{"formula": "SiO2 on Si(001) under 1.5% biaxial tension", "case": "Si atom (bonded to 1 O at 1.66 Å and 2 Si at 2.38 Å; 1.5 Å from the defect's centre; 0.9 Å into the Si from the interface) at an O vacancy (charge 0; 0.3 Å into the Si from the interface) in a stack", "xc": "PBEsol ΔSCF on HSE06 geometries", "remark": "atoms' shifts narrowly missed their lab check; one small model of the interface; the frozen core made Si's shifts 12% too large in test molecules", "Si 2p core-level shift relative to the same atom in the defect-free structure [eV]": -0.60, "Si 2p chemical shift due to initial-state effects, relative to the same atom in the defect-free system [eV]": -0.09, "final-state (screening) contribution to the Si 2p binding energy shift relative to the same atom in the defect-free structure [eV]": -0.51}